First-principles data

According to r2SCAN+SOC, hexagonal AgIn2ZnZr2 in No. 187 has a cell volume per atom of 20.0 A^3/atom. According to optB88-vdW, tetragonal CN3NbTi3 in No. 123 has a DOS near E_F (about ±0.2 eV) of 0.409 states/eV per atom. At the PET-OMat-S+D3(BJ) (machine-learned potential) level, tetragonal HfOS in No. 129 shows an average lattice thermal conductivity at room temperature of 15.81 W m-1 K-1, a basal-plane (⊥ c) lattice thermal conductivity at room temperature of 18.61 W m-1 K-1, a lattice contribution to the c-axis thermal conductivity at room temperature of 10.23 W m-1 K-1 and an isotopically pure lattice thermal conductivity κ_pure at room temperature, averaged over x, y and z of 15.96 W m-1 K-1. According to PBEsol, trigonal C4CrSi2W in No. 156 has a B_0 of 217 GPa. At the HSE06 level, rhombohedral Hg4Mg3Se2Te5 in No. 160 shows a calculated bandgap energy of 0.30 eV. At the OFR2 level, cubic Ta2TiW in No. 225 (at the lattice parameters of Ta2WRu) (remark: doubtful) shows a mean carrier speed at the Fermi energy of 4.849 10⁵ m/s. At the r2SCAN level, trigonal Al3InP2Sb2 in No. 156 shows a m_h* (harmonic average over directions) of 0.263 m_0. At the PET-OMat-S (machine-learned potential) level, cubic Ag7Ir in No. 225 shows a cell volume per atom of 17.2 A^3/atom. According to PBEsol, TaNbCo2Ge2 in P-4m2 has a mean electronic dielectric constant ε_∞ of 21.22 and an orientationally averaged refractive index in the long-wavelength limit of 4.606. According to r2SCAN+D3(BJ), rhombohedral MoO2 in No. 160 has a unit-cell edge length a of 2.803 Å, a c-axis length of 14.85 Å, a ρ_calc of 6.311 g/cm^3 and a mean NN distance of 2.023 Å. Experiment gives MoO2 (P21/c) a density of 6.534 g/cm³. According to WC, GaBr2I in P63/mmc (-1% biaxial strain in the (11-20) plane) has a calculated bandgap energy of 0.83 eV. At the TM level, cubic Co4IrMn in No. 216 shows a DOS near E_F (about ±0.2 eV) of 0.809 states/eV per atom, a spin polarization near the Fermi level of -65.61 % and a largest on-site spin moment of 3.490 μ_B. At the PBEsol level, tetragonal Ge4NbV4Zr3 in No. 107 shows a minimum optical phonon frequency ω_min at the Γ point (imaginary modes negative) of 111.3 cm-1. At the PET-MAD-S 1.6 (machine-learned potential) level, monoclinic Lu2O7Zr2 in No. 12 shows a minimum optical phonon frequency ω_min at the Γ point (imaginary modes negative) of 55.44 cm-1. According to PBEsol, rhombohedral Cl6GaIn2Na in No. 148 has a minimum optical phonon frequency ω_min at the Γ point (imaginary modes negative) of 44.00 cm-1, a mean electronic dielectric constant ε_∞ of 4.032, an orientationally averaged refractive index in the long-wavelength limit of 2.008 and a double refraction (n_e − n_o) of 0.062. At the WC level, Nowotny–Juza LiPZn (under 12 GPa pressure) shows a calculated min. direct gap of 2.231 eV. At the LDA level, tetragonal SSe2Zn3 in No. 119 (+2.4% (001) biaxial strain) shows a calculated bandgap energy of 1.12 eV. According to r2SCAN, Zr3NbAl2C2 in P3m1 has a DOS near E_F (about ±0.2 eV) of 0.358 states/eV per atom. According to LDA, orthorhombic Hg4Se2Te3Zn in No. 44 has a cell volume per atom of 30.1 A^3/atom. According to PBEsol, Nb2Ni in P63/mmc has a minimum optical phonon frequency ω_min at the Γ point (imaginary modes negative) of 44.91 cm-1. At the PBEsol level, orthorhombic Cu3Sc2Ti in No. 65 shows a calculated bandgap energy of 0.00 eV. According to HSE06, Mg2SiO4 in Fd-3m (-3.6% biaxial strain in the (001) plane, other dimensions held) has a calculated bandgap energy of 7.74 eV. In experiments on unstrained Mg2SiO4 (forsterite, olivine, Pnma), the band gap is 8.8 eV (approximate). According to GFN1-xTB (tight binding), rhombohedral Pb4Se2Te3Zn in No. 160 has a minimum optical phonon frequency ω_min at the Γ point (imaginary modes negative) of 17.63 cm-1. According to r2SCAN, tetragonal BaCaS8W2 in No. 82 has a ρ_calc of 4.162 g/cm^3, a mean NN distance of 2.346 Å, a unit-cell edge length a of 6.365 Å, a c-axis length of 15.79 Å, a mean nearest-neighbour (NN) distance of barium for a coordination number of 8 of 3.233 Å and a mean nearest-neighbour (NN) distance of calcium for a coordination number of 8 of 3.094 Å.